Simulation summary

1. MnCu3Al4 (space group P4/mmm, No. 123), neutral Mn on the Cu site (next to 8 Al and 6 Cu), supercell of 32 atoms: DFT-r2SCAN average displacement of first-nearest-neighbor atoms away from the defect site -0.018 Å, greatest distance moved by any host atom 0.042 Å
2. Co2AlSi (space group Fm-3m, No. 225), (110) facet, film thickness 7.9 Å: WC density of states within about 0.2 eV of the Fermi energy 0.529 states/eV per atom, largest atomic spin magnetic moment 0.000 Bohr magnetons
3. V5Mo7 (space group C2/m, No. 12): r2SCAN+SOC theoretical energy band gap 0.00 eV
4. AgAlTe2 (space group I-42d), Fe substituting for Al, 25% Fe: DFT-PBEsol (remark: doubtful: the moment doesn't fit the electron count, so bands are partly filled on this k-mesh) M_tot per cell 4.443 Bohr magnetons, largest atomic spin magnetic moment 3.231 Bohr magnetons
5. LaNiSiN (space group P4/nmm, No. 129), (100) facet, film thickness 5.7 Å: BEEF-vdW density of states within about 0.2 eV of the Fermi energy 0.507 states/eV per atom
6. YAl (space group Pm-3m, No. 221), (110) facet, film thickness 12.6 Å: DFT-r2SCAN density of states within about 0.2 eV of the Fermi energy 0.477 states/eV per atom
7. FePtCu (space group Imm2, No. 44), neutral Cu monovacancy, supercell of 27 atoms: DFT-r2SCAN density of states within about 0.4 eV of the Fermi energy 0.503 states/eV per atom, degree of spin polarisation around EF -45.08 %, M_tot per cell 32.02 Bohr magnetons, largest atomic spin magnetic moment 3.356 Bohr magnetons
8. Li3AgCd2Ge2Se6Te2 (space group P1, No. 1): WC (remark: doubtful: it includes the strain energy of another functional's geometry) mixing energy relative to Li2CdGeSe3Te and Ag2CdGeSe3Te in the Cm structure -0.473 meV atom⁻¹
9. TaNb2Mo3 (space group Cmmm, No. 65), Hf substituting for Mo (next to 4 Mo and 4 Nb), on 1 of 12 sublattice sites: r2SCAN+rVV10 density of states within about 0.4 eV of the Fermi energy 0.822 states/eV per atom
10. CdZn2Se2Te (space group P3m1, No. 156): PET-OMAD-S+D3(BJ) (machine-learned potential) bulk modulus B 58 GPa
11. Pb2Sn2S3Se (space group R-3m, No. 166), Bi substituting for Pb, on 1 of 8 sublattice sites: DFT-r2SCAN theoretical largest gap near EF 0.315 eV, theoretical highest occupied to lowest unoccupied eigenvalue gap 0.000 eV
12. CaSnF6 (space group Fm-3m, No. 225), In substituting for Sn, on 1 of 4 sublattice sites: DFT-r2SCAN (remark: doubtful) ΔE_sub 4.14 eV